## Lu₄NO₃ (No. 221), on the lattice of Sc4NO3
r²SCAN results
resistivity at 300 K: 12 μΩ cm